formula	symmetry	case	theory	result
nickel	Fm$\bar{3}$m	[010]-oriented step edge on the (100) face, unreconstructed, one layer high, from the vicinal (401) surface with terraces 6.9 Å wide	DFT-PBEsol	drop in ledge energy per repeat length on geometry optimization 59 meV; number of missing neighbors within 2.94 Å per step period, in excess of those of the terraces 2; unit cell length along the step edge 3.46 Å; h$_{step}$ 1.73 Å
tungsten	Im$\bar{3}$m	[010]-oriented step edge on the (100) face, unreconstructed, one layer high, from the vicinal (701) surface with terraces 11.1 Å wide	DFT-PBEsol	drop in ledge energy per repeat length on geometry optimization 65 meV; number of missing neighbors within 3.28 Å per step period, in excess of those of the terraces 1; unit cell length along the step edge 3.16 Å; h$_{step}$ 1.58 Å